InGaAlBAsN3 (P1); GGA-PBEsol; formation energy: -0.28 eV/atom
Na2AgCl3 (Immm); DFT-LDA (remark: doubtful: it includes the strain energy of another functional's geometry); formation energy: -1.46 eV/atom
MnPt3Ga2 (P-3m1); SevenNet-0 (machine-learned potential) (remark: not the ground state); formation energy: -0.54 eV/atom
Ba4PI2Br3 (Cm); GGA-PBEsol; formation energy: -1.95 eV/atom
ScZrPd6 (P4/mmm); optB86b-vdW (remark: doubtful: it includes the strain energy of another functional's geometry); formation energy: -0.88 eV/atom
Cs2SrZn2Se4 (C2/m); PET-OMAD-S+D3(BJ) (machine-learned potential); formation energy: -1.22 eV/atom
YPdAs (P63mc); optB88-vdW; formation energy: -1.18 eV/atom
La5NaS8 (I-4); SCAN (remark: doubtful: it includes the strain energy of another functional's geometry); formation energy: -2.44 eV/atom
Y3Zr3SbAs5 (Cm); PET-MAD-S 1.6 (machine-learned potential); formation energy: -1.46 eV/atom
Mg2NBr (R-3m); RPA@r2SCAN; formation energy: -1.23 eV/atom
KRbAuBr3Cl (Pm); r2SCAN+rVV10; formation energy: -1.41 eV/atom
Ni2CuSn (I4/mmm); r²SCAN; formation energy: -0.10 eV/atom
V2Os (P-3m1); r²SCAN; formation energy: -0.44 eV/atom
chalcopyrite CdGeAs2; vdW-DF3-opt1; formation energy: -0.04 eV/atom; vs measured: formation enthalpy = -64.8 kJ/mol
TiPtAuAg (I-4m2); PET-MAD-S 1.6 (machine-learned potential); formation energy: -0.42 eV/atom
CsZn2GaSe4 (I222); HSE; formation energy: -0.81 eV/atom